Computed values

| Compound | Symmetry | Method | Mean distance between the potassium site and the 5 closest atoms [Å] |
|---|---|---|---|
| Cs2KNa3F6 | C2 | r2SCAN meta-GGA | 2.498 |